| formula | space group | case | method | remark | calculated largest energy gap near the Fermi level [eV] | net μ_spin per cell [μB] | max. atomic spin moment m_s [μB] |
|---|---|---|---|---|---|---|---|
| monoclinic B1 K2 Na1 P2 | C2/m | neutral point defect V_K (8-fold site), 36-atom cell | hybrid DFT (HSE06) | doubtful: the k-mesh, or the interpolation on it, may be too coarse | 2.171 | 1 | 0.058 |